Calculated properties

Crystal & Case & Functional & Remark & Result \\
\hline
CH$_{3}$CHCHC(ads) → CH$_{2}$CHCHC(ads) + H(ads) on Si-terminated C54-phase TiSi$_{2}$(111) & - & harmonic transition-state theory on optB88-vdW//rev-vdW-DF2 & the same calculation in rev-vdW-DF2 missed its lab check on barriers; the surface itself rearranges & 200 °C forward rate constant, log10(k/s⁻¹) 1.6; 300 °C forward rate constant, log10(k/s⁻¹) 3.6; 400 °C forward rate constant, log10(k/s⁻¹) 5.0; log10(k$_{rev}$/s⁻¹) at 300 °C, per site at unit coverages 4.5 \\
elementary step Ta(C$_{2}$H$_{5}$)F$_{4}$(ads) + H(ads) → TaF$_{4}$(ads) + C$_{2}$H$_{6}$(ads) on the Al-terminated (110) surface of Al$_{3}$Ta & - & harmonic transition-state theory on rev-vdW-DF2 & this method missed its lab check on barriers; a lower minimum lies just before the saddle & log10 of the forward rate coefficient in s⁻¹ per surface site at 200 °C, for unit coverages of the reactants 8.5; log10 of the forward rate coefficient in s⁻¹ per surface site at 300 °C, for unit coverages of the reactants 9.3; log10 of the forward rate coefficient in s⁻¹ per surface site at 400 °C, for unit coverages of the reactants 9.9 \\
reaction Zn(C2H5)(acac)* → Zn(acac)* + C2H5* on Rh(111) & acac: acetylacetonate & harmonic transition-state theory on RPBE//rev-vdW-DF2 & the reactant is unbound in this method, so this means little & 200 °C forward rate constant, log10(k/s⁻¹) 12.6; 300 °C forward rate constant, log10(k/s⁻¹) 12.6; 400 °C forward rate constant, log10(k/s⁻¹) 12.6 \\
CFO(ads) → CO(ads) + F(ads) on the Ir(111) surface & - & harmonic transition-state theory on optB88-vdW//rev-vdW-DF2 & the same calculation in rev-vdW-DF2 missed its lab check on barriers & 200 °C forward rate constant, log10(k/s⁻¹) 10.9; 300 °C forward rate constant, log10(k/s⁻¹) 11.4; 400 °C forward rate constant, log10(k/s⁻¹) 11.7; log10(k$_{rev}$/s⁻¹) at 300 °C, per site at unit coverages 3.7 \\
reaction MoCp(CO)2* → Mo(CO)2* + (Cp)* on Mo(110) & - & harmonic transition-state theory on optB88-vdW//rev-vdW-DF2 & the same calculation in rev-vdW-DF2 missed its lab check on barriers; a much lower path may exist; DFT didn't follow the whole path & 200 °C forward rate constant, log10(k/s⁻¹) -4.7; 300 °C forward rate constant, log10(k/s⁻¹) -1.7; 400 °C forward rate constant, log10(k/s⁻¹) 0.5; log10(k$_{rev}$/s⁻¹) at 300 °C, per site at unit coverages 4.4 \\
*N(CH$_{3}$)$_{3}$ → *CH$_{3}$N(CH$_{2}$)CH$_{3}$ + *H on Al$_{3}$Ti(110) (Al-terminated) & - & harmonic transition-state theory on r2SCAN+rVV10//rev-vdW-DF2 & the same calculation in rev-vdW-DF2 missed its lab check on barriers & 200 °C forward rate constant, log10(k/s⁻¹) -2.8; 300 °C forward rate constant, log10(k/s⁻¹) -0.1; 400 °C forward rate constant, log10(k/s⁻¹) 1.8; log10 γ at 300 °C, γ = reaction probability per gas-surface collision -7.6 \\
decomposition of adsorbed CCHO to adsorbed HCO and adsorbed atomic carbon on the Ru(0001) surface & - & harmonic transition-state theory on r2SCAN+rVV10//rev-vdW-DF2 & the same calculation in rev-vdW-DF2 missed its lab check on barriers & 200 °C forward rate constant, log10(k/s⁻¹) 7.6; 300 °C forward rate constant, log10(k/s⁻¹) 8.5; 400 °C forward rate constant, log10(k/s⁻¹) 9.2; log10(k$_{rev}$/s⁻¹) at 300 °C, per site at unit coverages 6.5 \\
reaction AlH(CH$_{3}$)$_{2}$Cl* + ScCl$_{2}$* → AlH(CH$_{3}$)Cl* + Sc(CH$_{3}$)Cl$_{2}$* on the Al/Sc-terminated Al$_{3}$Sc(111) surface & - & harmonic transition-state theory on optB88-vdW//rev-vdW-DF2 & the same calculation in rev-vdW-DF2 missed its lab check on barriers; the saddle is only one stage's, and another may be higher; the barrier may be too low, as DFT didn't follow the whole path; DFT didn't follow the whole path & log10 of the forward rate coefficient in s⁻¹ per surface site at 200 °C, for unit coverages of the reactants 7.6; log10 of the forward rate coefficient in s⁻¹ per surface site at 300 °C, for unit coverages of the reactants 8.3; log10 of the forward rate coefficient in s⁻¹ per surface site at 400 °C, for unit coverages of the reactants 8.8; log10(k$_{rev}$/s⁻¹) at 300 °C, per site at unit coverages 8.2 \\
CHCHCHCHCHO(ads) → CHCHCCHCHO(ads) + H(ads) on the Cu(111) surface & - & harmonic transition-state theory on r2SCAN+rVV10//rev-vdW-DF2 & the same calculation in rev-vdW-DF2 missed its lab check on barriers & 200 °C forward rate constant, log10(k/s⁻¹) 2.2; 300 °C forward rate constant, log10(k/s⁻¹) 4.2; 400 °C forward rate constant, log10(k/s⁻¹) 5.6; log10(k$_{rev}$/s⁻¹) at 300 °C, per site at unit coverages 6.3 \\
SiH$_{3}$CH$_{3}$* → SiH$_{2}$CH$_{3}$* + H* step on the Ni-terminated δ-Ni$_{2}$Si(100) slab (axes b < a < c) & - & harmonic transition-state theory on rev-vdW-DF2 & this method missed its lab check on barriers; it probably has a faster way to split & 200 °C forward rate constant, log10(k/s⁻¹) 11.6; 300 °C forward rate constant, log10(k/s⁻¹) 11.9; 400 °C forward rate constant, log10(k/s⁻¹) 12.1; log10(k$_{rev}$/s⁻¹) at 300 °C, per site at unit coverages 7.5; log10 γ at 300 °C, γ = reaction probability per gas-surface collision 0.0 \\
the reaction Ni(CH2CHCH2)(Cp)* + H* → Ni(Cp)* + CH3CHCH2* on Al/Ni-terminated NiAl(110) & - & harmonic transition-state theory on optB88-vdW//rev-vdW-DF2 & the same calculation in rev-vdW-DF2 missed its lab check on barriers; the path may rise further; only an estimate, as no saddle converged & log10 of the forward rate coefficient in s⁻¹ per surface site at 200 °C, for unit coverages of the reactants 3.5; log10 of the forward rate coefficient in s⁻¹ per surface site at 300 °C, for unit coverages of the reactants 4.9; log10 of the forward rate coefficient in s⁻¹ per surface site at 400 °C, for unit coverages of the reactants 5.9; log10(k$_{rev}$/s⁻¹) at 300 °C, per site at unit coverages -6.9 \\
reaction Co(tmeda)(C2H4)Cl* → Co(tmeda)Cl* + C2H4* on Al/Co-terminated CoAl(110) & tmeda: tetramethylethylenediamine & harmonic transition-state theory on RPBE//rev-vdW-DF2 & a pose with a barely broken bond is lower; may include the slab's own magnetism & 200 °C forward rate constant, log10(k/s⁻¹) 12.7; 300 °C forward rate constant, log10(k/s⁻¹) 13.0; 400 °C forward rate constant, log10(k/s⁻¹) 13.1 \\
reaction NiCl$_{2}$* + SiI$_{3}$* → NiCl* + SiClI$_{3}$* on the Si-terminated NiSi$_{2}$(111) surface & - & harmonic transition-state theory on r2SCAN+rVV10//rev-vdW-DF2 & the same calculation in rev-vdW-DF2 missed its lab check on barriers; only an estimate, as no saddle converged & log10 of the forward rate coefficient in s⁻¹ per surface site at 200 °C, for unit coverages of the reactants 9.9; log10 of the forward rate coefficient in s⁻¹ per surface site at 300 °C, for unit coverages of the reactants 10.4; log10 of the forward rate coefficient in s⁻¹ per surface site at 400 °C, for unit coverages of the reactants 10.8; log10(k$_{rev}$/s⁻¹) at 300 °C, per site at unit coverages 13.1 \\
the reaction Ir(CH2CHCH2)(CH2CHCH)* → Ir(CH2CHCH2)* + CH2CHCH* on Al/Ir-terminated IrAl(110) & - & harmonic transition-state theory on r2SCAN+rVV10//rev-vdW-DF2 & the same calculation in rev-vdW-DF2 missed its lab check on barriers & 200 °C forward rate constant, log10(k/s⁻¹) -0.9; 300 °C forward rate constant, log10(k/s⁻¹) 1.7; 400 °C forward rate constant, log10(k/s⁻¹) 3.5; log10(k$_{rev}$/s⁻¹) at 300 °C, per site at unit coverages 9.3 \\
cleavage of hydrogen from surface-bound HCN, with CN and H both staying adsorbed, on θ-CuAl$_{2}$(001) terminated by aluminum & - & harmonic transition-state theory on r2SCAN+rVV10//rev-vdW-DF2 & the same calculation in rev-vdW-DF2 missed its lab check on barriers; the surface itself rearranges & 200 °C forward rate constant, log10(k/s⁻¹) 6.5; 300 °C forward rate constant, log10(k/s⁻¹) 7.8; 400 °C forward rate constant, log10(k/s⁻¹) 8.7; log10(k$_{rev}$/s⁻¹) at 300 °C, per site at unit coverages 8.2; log10 γ at 300 °C, γ = reaction probability per gas-surface collision 0.0 \\
reaction Ta((CH3)3CN)(N(CH3)2)* → Ta((CH3)3CN)* + N(CH3)2* on Si-terminated TaSi2(10-12) & - & harmonic transition-state theory on optB88-vdW//rev-vdW-DF2 & the same calculation in rev-vdW-DF2 missed its lab check on barriers; the barrier may be too low, as DFT didn't follow the whole path & 200 °C forward rate constant, log10(k/s⁻¹) -0.7; 300 °C forward rate constant, log10(k/s⁻¹) 1.6; 400 °C forward rate constant, log10(k/s⁻¹) 3.1; log10(k$_{rev}$/s⁻¹) at 300 °C, per site at unit coverages 7.0 \\
reaction W((CH3)3CN)2(N(CH3)2)2* → W((CH3)3CN)2(CH3NCH2)(N(CH3)2)* + H* on W(110) & - & harmonic transition-state theory on r2SCAN+rVV10//rev-vdW-DF2 & the same calculation in rev-vdW-DF2 missed its lab check on barriers & 200 °C forward rate constant, log10(k/s⁻¹) 8.6; 300 °C forward rate constant, log10(k/s⁻¹) 9.3; 400 °C forward rate constant, log10(k/s⁻¹) 9.9; log10(k$_{rev}$/s⁻¹) at 300 °C, per site at unit coverages -3.5; log10 γ at 300 °C, γ = reaction probability per gas-surface collision 0.0 \\
loss of one H atom from adsorbed CH$_{3}$N(CH$_{2}$)CHCHNCH$_{3}$ to the Co/Si-terminated CoSi(100) surface, leaving CH$_{3}$N(CH)CHCHNCH$_{3}$* and H* & - & harmonic transition-state theory on RPBE//rev-vdW-DF2 & - & 200 °C forward rate constant, log10(k/s⁻¹) 10.3; 300 °C forward rate constant, log10(k/s⁻¹) 11.0; 400 °C forward rate constant, log10(k/s⁻¹) 11.4; log10(k$_{rev}$/s⁻¹) at 300 °C, per site at unit coverages 8.7 \\
SiCl$_{3}$OH(a) → SiCl$_{2}$OH(a) + Cl(a) on the Si-terminated (112) face of the tetragonal polymorph of MoSi$_{2}$ & - & harmonic transition-state theory on rev-vdW-DF2 & this method missed its lab check on barriers & 200 °C forward rate constant, log10(k/s⁻¹) 4.9; 300 °C forward rate constant, log10(k/s⁻¹) 6.1; 400 °C forward rate constant, log10(k/s⁻¹) 7.0; log10(k$_{rev}$/s⁻¹) at 300 °C, per site at unit coverages -3.9; log10 γ at 300 °C, γ = reaction probability per gas-surface collision -6.4 \\
loss of one Cl atom from adsorbed Al(CH$_{3}$)ClF to the Al/Rh-terminated RhAl(110) surface, leaving Al(CH$_{3}$)F* and Cl* & - & harmonic transition-state theory on RPBE//rev-vdW-DF2 & - & 200 °C forward rate constant, log10(k/s⁻¹) 10.4; 300 °C forward rate constant, log10(k/s⁻¹) 10.8; 400 °C forward rate constant, log10(k/s⁻¹) 11.1; log10(k$_{rev}$/s⁻¹) at 300 °C, per site at unit coverages 10.3; log10 γ at 300 °C, γ = reaction probability per gas-surface collision 0.0 \\
splitting of adsorbed SiI into iodine and silicon adatoms on the IrSi(011) face terminated by its silicon layer (axes chosen so that b < a < c) & - & harmonic transition-state theory on optB88-vdW//rev-vdW-DF2 & the same calculation in rev-vdW-DF2 missed its lab check on barriers; an adsorbate has partly split & 200 °C forward rate constant, log10(k/s⁻¹) 11.8; 300 °C forward rate constant, log10(k/s⁻¹) 11.9; 400 °C forward rate constant, log10(k/s⁻¹) 12.0 \\
*CH$_{2}$CH → *C$_{2}$H$_{2}$ + *H on Mo$_{3}$Si(110) (Si-terminated) & - & harmonic transition-state theory on rev-vdW-DF2 & this method missed its lab check on barriers & 200 °C forward rate constant, log10(k/s⁻¹) 6.9; 300 °C forward rate constant, log10(k/s⁻¹) 8.0; 400 °C forward rate constant, log10(k/s⁻¹) 8.7; log10(k$_{rev}$/s⁻¹) at 300 °C, per site at unit coverages 10.1 \\
surface reaction SiH$_{2}$OC(CH$_{3}$)(CHC(CH$_{3}$)(O))(ads) → acac(ads) + SiH$_{2}$(ads) on CoSi$_{2}$(111) with Si termination & acac: acetylacetonate & harmonic transition-state theory on RPBE//rev-vdW-DF2 & - & 200 °C forward rate constant, log10(k/s⁻¹) 5.9; 300 °C forward rate constant, log10(k/s⁻¹) 7.3; 400 °C forward rate constant, log10(k/s⁻¹) 8.3; log10(k$_{rev}$/s⁻¹) at 300 °C, per site at unit coverages 3.3 \\
the reaction SiF3CH3* → CH3* + SiF3* on Ni/Si-terminated NiSi(111) & - & harmonic transition-state theory on RPBE//rev-vdW-DF2 & the reactant is unbound in this method, so this means little & 200 °C forward rate constant, log10(k/s⁻¹) -8.3; 300 °C forward rate constant, log10(k/s⁻¹) -4.8; 400 °C forward rate constant, log10(k/s⁻¹) -2.4 \\